alpha-gallium mononitride, point defect Li_Ga, charge -1, spin 1/2, about C3v symmetry, nucleus: Ga with 4 N at 1.94 to 1.95 Å, 4.37 Å from the atom with the most spin, mean of 6 alike by HSE06 (remark: the isotropic part lacks core polarization) → ⁶⁹Ga isotropic hyperfine coupling -6.78 MHz, b(⁶⁹Ga) (axial hf term, A∥ = a + 2b) 0.80 MHz